First-principles data

Mg1 Se1, (112̄0) thin film, around 8 angstroms thick, outermost selenium swapped out for sulfur; HSE06; electron affinity (EA) 2.90 eV
zinc-blende SnC (110), 8.9 Å layer with hydrogen surface passivation; PBEsol; electron affinity (EA) 2.77 eV
Al1 B2 N3 (100) (space group I4̄m2), d_slab = 8.1 Å; HSE06@PBE; electron affinity (EA) 3.59 eV
wurtzite HgTe (space group P63mc), (10-10) surface, 8.0 Å film; PBEsol; electron affinity (EA) 4.21 eV [expt.: HgTe (F-43m): electron affinity 5.5 eV]
Pb1 Se5 Sn4 (110) (space group I4/mmm), d_slab = 9.0 Å; HSE03; electron affinity (EA) 3.65 eV
Pb1 Sn1 Te2 (112̄0) (space group R3̄m), d_slab = 4.5 Å; PBEsol; electron affinity (EA) 3.73 eV
perovskite NaMgF₃ (001) (space group Pnma), d_slab = 8.0 Å; r2SCAN; electron affinity (EA) 1.67 eV
Sb2 Te3, 2D form, with -2% equibiaxial strain applied in the sheet plane; r²SCAN+D3(BJ); electron affinity (EA) 3.93 eV